DFT-HSE06 run on hexagonal La2O3 (P-3m1), N on O's site next to Sr on La's site, charge +3, spin 1/2, on the O site with 4 La at a mean 2.39 Å, about C1 symmetry, nucleus: La with 6 O at 2.34 to 2.64 Å and 1 N at 3.29 Å, 3.29 Å from the atom with the most spin (remark: the isotropic part lacks core polarization) finished: lanthanum-139 principal hyperfine constant closest to zero = 5.20 MHz, intermediate-magnitude principal value of the ¹³⁹La hyperfine tensor = 5.28 MHz, principal ¹³⁹La hyperfine coupling of largest magnitude = 10.7 MHz